First-principles data

[rev-vdW-DF2] PhSH adsorbed on W(110), with half a layer of O in threefold hollows (2×1), undissociated, 0.88 molecules/nm²: shortest interfacial S-W bond, adsorbate S to substrate W = 2.63 angstrom
[DFT-PBEsol] P42/nmc-phase Hf0.5Zr0.5O2 whose cation sites are 3.12% Mg and whose O sites are 1.56% vacant, the vacancies compensating the dopant, relaxed lattice parameters and positions (zero stress), one Zr16Hf15MgO63 SQS, no configurational averaging (remark: not checked against measurements; the cell is held, and may deform if free): direction-averaged optical permittivity = 5.31
[rev-vdW-DF2//r2SCAN+rVV10] O2 adsorbate on non-crystalline HfO2 with an areal density of 6.7 OH groups per nm², undissociated, 0.84 molecules/nm² (remark: not checked against measurements; one small patch, and a learned potential made the glass): ΔE_ads (negative means binding) = -0.20 eV
[RPBE//rev-vdW-DF2] CNC(CH2)NC* → CH2CNC* + CN* on Ru(0001) with 3.9 CN/nm² preadsorbed, A = 1.02 nm² (remark: the layer rearranges into a higher form than its reference, and a lower one may exist): forward activation barrier from the adsorbed reactant = 1.13 eV, reverse activation energy relative to the separately adsorbed products = 0.57 eV
[HSE06 on r2SCAN+rVV10 geometries] tetragonal (P42/nmc) HfO2 with Zr on 25% of the cation sites, the dopants occupying adjacent cation planes in turn, normal to the c axis of the polar phase, Hf24Zr8O64 cell at its equilibrium lattice parameters (remark: the same calculation in r2SCAN+rVV10 missed its lab check): relative energy (polar Pca2_1 phase = 0) = 66.1 meV per formula unit
[RPBE//r2SCAN+rVV10] 2×1 reconstruction of the clean Si(001) surface, reaction H2Se(g) → SeH* + H* (dissociative adsorption) at neighbouring atoms of two dimers in one row (bare Si and bare Si), surface supercell of 2.36 nm² (remark: not checked against measurements; a state with two lone dangling bonds may have a lower, spin-polarized form): reaction energy from separated reactants to product = -1.82 eV
[LAK on r2SCAN geometries] non-crystalline In–Ga–Zn oxide with [In]:[Ga]:[Zn] = 1:1:2, In atom (neighbours O at 2.02, 2.05, 2.12 and 2.15 Å; nearest metal Zn at 3.14 Å; 3.97 Å from the defect) at an O vacancy holding one H (charge 0; as H on metal; the missing O was bonded to 2 Ga and 1 Zn; nearest metals Ga at 1.9 Å, Zn at 2.5 Å, Ga at 2.7 Å, Zn at 3.1 Å and Zn at 3.2 Å) (remark: not checked against measurements; a learned potential made the glass; the isotropic part lacks core polarization; this form is never the stable one in HSE06): isotropic hyperfine constant A_iso of ¹¹⁵In = 33.0 MHz, principal value of A(¹¹⁵In) with the smallest magnitude = 31.2 MHz, intermediate-magnitude principal value of the ¹¹⁵In hyperfine tensor = 31.9 MHz, ¹¹⁵In hyperfine interaction along the principal axis of strongest coupling = 35.9 MHz
[LAK ΔSCF on r2SCAN geometries] non-crystalline InGaZnO4, O atom (neighbours Zn at 1.95 Å (which has 4 O), Zn at 1.97 Å (4 O), In at 2.14 Å (6 O), In at 2.28 Å (6 O)), quenched structure 2, no defects (remark: not checked against measurements; a learned potential made the glass): O 1s binding energy relative to the average for oxygen in the defect-free film = -0.44 eV